- MnFe3Co8Ga4 (space group R-3m): r2SCAN meta-GGA avg. Bader charge (Mn) 0.53 e, avg. Bader charge (Fe) 0.35 e, avg. Bader charge (Co) -0.31 e, avg. Bader charge (Ga) 0.22 e